## Fe1 La1 Mo1 O6 Sr1 (P2_1, No. 4)
r²SCAN+U results
modulus of rigidity (G): 60 GPa
elastic modulus: 159 GPa

## Fe1 O5 Sc1 Zn2 (P3m1, No. 156)
r²SCAN+U results
crystal density: 4.97 g/cm3